Simulation summary

Q: What does DFT-r2SCAN give for Sc3RuSi3 [#12]?
A: The average net Bader charge per Sc atom is 1.52 e, the average net Bader charge per Ru atom is -1.52 e and the average net Bader charge per Si atom is -1.01 e.

Task: estimate the DFT-r2SCAN result for La2CoNiC [#123].
Answer: average net Bader charge per La atom 1.42 e, average net Bader charge per Co atom -0.17 e, average net Bader charge per Ni atom -1.14 e and average net Bader charge per C atom -1.53 e

Task: estimate the DFT-r2SCAN result for Mg6IrIn2 [#189].
Answer: average net Bader charge per Mg atom 1.46 e, average net Bader charge per Ir atom -4.24 e and average net Bader charge per In atom -2.25 e

Task: estimate the DFT-r2SCAN result for HfTi3Nb2 [C2/m].
Answer: average net Bader charge per Hf atom 0.35 e, average net Bader charge per Ti atom 0.59 e and average net Bader charge per Nb atom -1.06 e